According to GGA-PBEsol, BeCdGe2As4 [#82] (remark: doubtful) has a conduction-band effective mass of 0.20 m0.
At the GGA-PBEsol level, LaSH [#187] shows a conduction-band effective mass of 0.37 m0.
According to r²SCAN+D3(BJ), Cs2KYNb2O8 [#156] has a conduction-band effective mass of 0.96 m0.
According to vdW-DF2, HfPdGe [#216] has a conduction-band effective mass of 0.69 m0.
At the GGA-PBEsol level, K2TlInCl8 [I-4] shows a conduction-band effective mass of 0.89 m0.
At the optB88-vdW level, ordered AlAs0.625Sb0.375 [#160] shows a conduction-band effective mass of 0.12 m0.
According to r2SCAN meta-GGA, NaSr2RbCl6 [#146] has a conduction-band effective mass of 0.45 m0.
According to GGA-PBEsol, CaB2ZrO6 [#167] has a conduction-band effective mass of 1.93 m0.
At the mBEEF level, BaBTe3 [#1] shows a conduction-band effective mass of 0.88 m0.
According to GGA-PBEsol, Sc2CuAgSe4 [#8] has a conduction-band effective mass of 0.77 m0.
At the r2SCAN meta-GGA level, ZnCd4S2Te3 [#160] shows a conduction-band effective mass of 0.12 m0.
At the LDA+U level, CsCd2BO3Cl2 [#155] shows a conduction-band effective mass of 0.51 m0.